Crystal & Space group & System & Theory & d(F–F) (most elongated F–F bond, shear strain γ = 0%) [angstrom] & d(F–F) (most elongated F–F bond, shear strain γ = 1.4%) [angstrom] & d(F–F) (most elongated F–F bond, shear strain γ = 3.5%) [angstrom] & d(F–F) (most elongated F–F bond, shear strain γ = 7%) [angstrom] & d(F–F) (most elongated F–F bond, shear strain γ = 10.5%) [angstrom] & d(F–F) (most elongated F–F bond, shear strain γ = 14%) [angstrom] \\
\hline
cubic SrF$_2$ & Fm$\bar{3}$m, cubic & fluorite structure, (001)[110] shear, other stress components relaxed & r²SCAN & 2.894 & 2.895 & 2.899 & 2.917 & 2.946 & 2.986 \\